According to TPSS, ThReB4 [Cmmm] (under biaxial strain of +2% in the (001) plane) has an average DOS within approximately ±0.4 eV of the Fermi level of 0.284 states/eV per atom.

According to PBEsol, disodium hydrogen phosphate [P21] (uniaxial strain ε = -0.5% along [010]) has a V/N of 11.4 A^3/atom.

According to LDA (VWN), YSc2N3 [P-3m1] (under biaxial strain of -0.5% in the (0001) plane) has an average DOS within approximately ±0.4 eV of the Fermi level of 0.044 states/eV per atom.

At the MACE-MPA-0 (machine-learned potential) level, Ti4Co7Si6 [Im-3m] shows a polycrystalline longitudinal elastic wave velocity vl of 7.332 km/s, an isotropic aggregate VS of 4.308 km/s and a Debye temperature from elastic wave velocities of 618.0 K.

According to PBE, Ba3Ti2SnO9 [Cmmm] (remark: doubtful) has a hole conductivity effective mass (directional harmonic mean) of 1.240 mₑ.

At the PET-OMAD-S (machine-learned potential) level, Pt3PdGeSi3 [Pm] (-1.5% biaxial strain in the (010) plane) shows a V/N of 15.0 A^3/atom.

According to PBEsol, B2 MgAg [Pm-3m] (at 16 GPa) has an a of 3.119 Å, a ρ_calc of 7.234 g cm⁻³, an average nearest-neighbor distance ⟨dNN⟩ of 2.701 Å, a minimum first-shell distance around Ag of 2.701 Å, a maximum distance from Ag to its first-shell neighbors of 2.701 Å and a volumetric change of -14.25 %. In experiments on MgAg (CsCl type (B2), Pm-3m) at ambient pressure, a = 3.287 Å. In experiments on MgAg (beta', Pm-3m) at ambient pressure, the density is 6.033 g/cm³ (single crystal, 300 K).

At the r2SCAN level, cesium lithium chromate [F-43m] (remark: without LO-TO splitting) shows a highest phonon wavenumber at q = 0 (without LO–TO splitting) of 957 cm-1.